We ran PBEsol on CaSbO2Cl [P2_1/m, monoclinic] and found that its volume per atom is 18.7 Å^3/atom.

When K2MoOF5 [I4mm, tetragonal] is calculated with BEEF-vdW (remark: doubtful), the hole effective mass mh* harmonically averaged over directions is 8.778 m_0.

When MoAlC [P4/nmm, tetragonal] (in the NbAlC lattice) is calculated with LAK, the mean density of states in a window of roughly ±0.2 eV centred on EF is 0.464 states/eV per atom.

When TiPdNiAu [I-4m2] is calculated with EAM (force field), the wavenumber of the lowest-lying optical phonon at the Brillouin zone centre (negative if imaginary) is 118.5 cm-1.

We ran PET-OMat-S (machine-learned potential) on Mg5Cu3 [Cmmm, orthorhombic] and found that its incompressibility is 56 GPa.

We ran PBEsol on Ca3CoC4 [C2/m, monoclinic] (biaxial ε∥ = -0.5%, (100) plane) and found that its wavenumber of the lowest-lying optical phonon at the Brillouin zone centre (negative if imaginary) is 82.24 cm-1.

We ran HSE06 on ordered SnSe0.5S0.5 [Cm, monoclinic] (remark: doubtful: it includes the strain energy of another functional's geometry) and found that its ΔH_mix relative to SnS (I4/m) and SnSe (I4/m) is 5.624 meV/atom.

When Cd4SSe3 [Pm] (+0.8% biaxial strain in the (001) plane) is calculated with HSE06, the computed direct band gap is 1.586 eV, the E_strain is 0.835 meV/atom and the average in-plane stress (tensile positive) is 0.594 GPa.